Computed values

C2H8N2 [P21/c], at 3 GPa; HSE06+D3; distance from carbon to the furthest atom in its first coordination sphere 1.093 Å; volume change -13.97 %
C14H10N4O4 [No. 2], -1.6% uniaxial strain along [100]; r²SCAN+D3(BJ); distance from carbon to the furthest atom in its first coordination sphere 1.425 Å
C4H16Cl6N2Pt [No. 71], at 4 GPa; HSE06+D3; distance from carbon to the furthest atom in its first coordination sphere 1.085 Å; volume change -20.48 %
Y2FeC2 [No. 12], +3% biaxial strain in the (001) plane; PBEsol; distance from carbon to the furthest atom in its first coordination sphere 1.870 Å; ε_⊥ (normal to the (001) plane) -1.790 %